Calculated properties

With r2SCAN on HSE06 geometries, we obtain for an oxygen interstitial next to substitutional gold in diamond cubic silicon [Fd-3m] (charge 0, spin 1/2, about Cs symmetry, nucleus: Si with 4 Si at 2.35 to 2.36 Å, 2.36 Å from the atom with the most spin, mean of 2 alike) (remark: the isotropic part lacks core polarization) a ²⁹Si a$_{iso}$ of -17.8 MHz and an anisotropic part b of the silicon-29 hyperfine interaction (where A∥ = a + 2b) of -3.90 MHz.

Calculations on a fluorine interstitial next to the silicon vacancy in 4H-silicon carbide (4H polytype, charge 0, spin 3/2, on the hexagonal site of Si, about Cs symmetry, nucleus: Si with 4 C at 1.83 to 1.90 Å, 1.83 Å from the atom with the most spin, mean of 4 alike) with DFT-HSE06 (remark: a state with opposed spins is lower; not HSE06's ground state; the isotropic part lacks core polarization) yield a ²⁹Si a$_{iso}$ of 11.8 MHz and an anisotropic part b of the silicon-29 hyperfine interaction (where A∥ = a + 2b) of 0.17 MHz.

With r2SCAN on HSE06 geometries, we obtain for interstitial oxygen next to tin replacing silicon in α-quartz silica (charge +1, spin 1/2, about C1 symmetry, nucleus: Si with 4 O at 1.59 to 1.62 Å, 5.17 Å from the atom with the most spin) (remark: the isotropic part lacks core polarization) a ²⁹Si a$_{iso}$ of 0.53 MHz and an anisotropic part b of the silicon-29 hyperfine interaction (where A∥ = a + 2b) of -0.13 MHz.

Calculations on oxygen replacing nitrogen next to carbon replacing silicon in beta-silicon nitride (charge -2, spin 1/2, on the N site with 3 Si at a mean 1.74 Å, about C1 symmetry, nucleus: Si with 4 N at 1.72 to 1.77 Å, 3.04 Å from the atom with the most spin) with r2SCAN on HSE06 geometries (remark: the isotropic part lacks core polarization) yield a ²⁹Si a$_{iso}$ of -21.4 MHz and an anisotropic part b of the silicon-29 hyperfine interaction (where A∥ = a + 2b) of -2.84 MHz.